At the ωB97M-V//r²SCAN+rVV10 level, the etch step (*O)3SiF + HCl(g) → (*O)2SiClF + *OH (HCl breaking the Si-O back bond) on amorphous SiO2 with an OH coverage of 4.1 nm⁻² (one Si at the site coordinated before the step to F at 1.59 Å and O at 1.60, 1.63 and 1.63 Å, 1.45 nm² simulation cell) (remark: r2SCAN+rVV10 missed its lab check on barriers; one patch of a glass that a learned potential made; one site of one small amorphous model; the reference surface relaxed to a lower form; the surface is metastable, as it has a lower form) shows an intrinsic barrier from the adsorbed state of 1.42 eV, an apparent activation barrier relative to the separated reactants of 1.05 eV and an activation energy of the reverse reaction of 1.56 eV.

According to r²SCAN on r²SCAN+rVV10 geometries, reacted trisilylamine (split into H8NSi3 (on Co) and H (on Co)) on bare Co(0001) slab (θ = 1.19 nm⁻²) (remark: other products may be lower) has a Φ_(surface+adsorbate) of 4.45 eV.

At the TASK level, the H interstitial near the interface between HfO2/SiO2 and Si0.75Ge0.25(001) strained to Si (0.7 Å into the amorphous SiO2 from interface 4, the lower (001) face of Si0.75Ge0.25 against SiO2, bonded to 1 O at charge +1, bonded to 1 Si at charge -1) (remark: one site in one model; a metastable level in HSE06; the defect moves or rebonds away from this site; its depth differs with its charge; the same calculation in HSE06 missed its lab check) shows an E(+1/0) − EV, with EV of Si0.75Ge0.25 of 0.61 eV.

According to optB88-vdW//rev-vdW-DF2, the reaction CCC(CH3)CO* → CCC(CH2)CO* + H* on Ru(10-15) (remark: not checked against measurements) has a reaction energy at infinite separation of the adsorbed species of 0.03 eV.

At the r²SCAN-D4//ωB97X-D3(BJ) level, the reaction ReS2(g) + e⁻ → ReS⁻(g) + S(g) (remark: not checked against measurements) shows a 0 K thermochemical threshold energy of 3.49 eV.

At the LC-ωPBE-D3(BJ)/SMD//B3LYP-D4 level, the aqueous reaction Si(NH2)3-N(SiH3)2 + HF + H3PO4 (Si–N cleavage, silicon nitride cluster model) (explicit solvation by 3 extra waters, 1 molar etchant in preassociated form, associative channel) (remark: this method missed its lab check; the change with temperature is unreliable; probably overstates the barrier, as another protonated group would leave first; ωB97M-V's Si-N barriers are far below those from measured etch rates) shows a base-10 logarithm of the per-bond Eyring rate in s⁻¹ at 80 °C and a pre-associated etchant concentration of 1 mol L⁻¹ of -6.6 and a base-10 logarithm of the per-bond Eyring rate in s⁻¹ at 160 °C and a pre-associated etchant concentration of 1 mol L⁻¹ of -2.9.

According to harmonic transition-state theory on rev-vdW-DF2, the reaction Rh(Cp)* + H* → Rh* + CpH* on Rh(111) (remark: this method missed its lab check on barriers; the path may rise further; a lower path, on which other bonds change too, may exist; only an estimate, as no saddle converged) has a log10 k_fwd (s⁻¹ per site, unit coverages) at 200 °C of -4.4, a log10 k_fwd (s⁻¹ per site, unit coverages) at 300 °C of -1.3, a log10 k_fwd (s⁻¹ per site, unit coverages) at 400 °C of 0.9 and a log10 kb (s⁻¹ per site, unit coverages) at 300 °C of 6.6.

At the LAK on r²SCAN geometries level, an H atom (neighbours In at 1.86 Å (which has 5 O), In at 2.12 Å (5 O); nearest O at 2.46 and 2.62 Å) at interstitial H (charge -1; as H on metal; nearest metals In at 1.9 Å, In at 2.1 Å, In at 2.9 Å, In at 3.2 Å and In at 3.7 Å) in amorphous In-Ga-Zn oxide (In:Ga:Zn = 3:1:1) (remark: such values missed their lab check, which had only other elements; a learned potential made the glass; usually not the lowest form at this charge; includes a lasting rearrangement of the glass) shows a ²H C_Q of 0.035 MHz and an EFG asymmetry parameter η of 0.66.

According to DFT (PBEsol), the solute Mo on the (111) surface of Cu (Fm-3m) (unreconstructed, with the B step (close-packed, with a triangular microfacet), on the vicinal (332) surface with terraces 11.7 Å wide, one Mo per 7.6 Å of step, with Mo as an adatom on the terrace, in an fcc hollow) has a vertical distance above the unrelaxed terrace plane of 1.92 Å and a d_min(Mo-Cu) of 2.49 Å.

According to transition-state theory on ωB97M-V//r²SCAN+rVV10, the reaction O-H* + Hf(NEtMe)4 → O-Hf(NEtMe)3* + HNEtMe (Hf(NEtMe)4 = tetrakis(ethylmethylamido)hafnium) at a full inhibitor layer of acetylacetone (enol) (bound by Hacac + OH* → C5H7O2* + H2O; 3.3 per nm²) on amorphous HfO2 with 6.7 OH/nm² (10 Pa gas pressure, 1.19 nm² cell) (remark: not checked against measurements; a surface atom is drawn up, over an unknown barrier; one patch of a glass that a learned potential made; with estimated vibrations) has a lg(k_des/s⁻¹) for gaseous product desorption, T = 250 °C of 12.7.

At the r²SCAN with HSE06 band edges + a hydrogenic model with r²SCAN's band mass level, Cu(i) in B3 aluminum phosphide (best-case growth conditions for incorporation, μ_Cu = 0 eV with the elemental standard state as zero) (remark: a lower state may be missing; not converged with the cell's size; not checked against measurements) shows a defect formation energy of the 0 charge state for EF at the valence band edge of 2.04 eV.

At the r²SCAN+rVV10 level, Ce-doped o-HfO2 (Pca2₁) at 6.25% of the cation sites, with the dopants layered in successive adjacent cation planes perpendicular to b (homogeneous switching via polar/spacer layer exchange, stress-free Hf30Ce2O64 cell) (remark: not checked against measurements) shows an energy of the polarization-reversed state with respect to the starting state, for a fixed dopant arrangement of -0.1 meV per formula unit and a Ps along c (ΔP/2) of 52.0 μC/cm2.